Calculated properties

a mean-field microkinetic model on RPBE//rev-vdW-DF2 (worse than guessing on published processes) run on thermal ALD of Mo on Mo(110) from Mo((CH3)3CN)2(N(CH3)2)2, then CH3CH2OH, doses: 10 Pa for 2 s then 100 Pa for 10 s, with 5 s purges (remark: this model missed its lab check; the model has no sink for the precursor's carbon, so any that stays limits growth; saturation is unsure, as dense layers rebuild the surface; no growth of Mo, with solid C favoured; that may be false, as this functional puts deposition too far uphill) finished: net Mo growth per cycle (400 °C) = 0.00 atoms/nm²